Simulation summary

pristine Ru(0001) compared to a-Ta2O5 with a surface OH density of 4.7 per nm², initial uptake of bis(ethylcyclopentadienyl)ruthenium after the inhibitor butylphosphonic acid (100 Pa; a full layer wherever it stays), P_prec = 10 Pa / transition-state theory on optB88-vdW//r²SCAN+rVV10 (no better than guessing on published processes) (remark: r2SCAN+rVV10 missed its lab check on sticking probabilities; first steps on ideal surfaces, not a film's selectivity; one patch of a glass that a learned potential made; the slab has a lower form; this approach missed its lab check on selectivity; uptake on Ru(0001) may be too low; uptake on Ta2O5 may be too low) / orders of magnitude by which uptake on Ru(0001) is faster than on Ta2O5 at 150 °C -15.8 / orders of magnitude by which uptake on Ru(0001) is faster than on Ta2O5 at 250 °C -12.6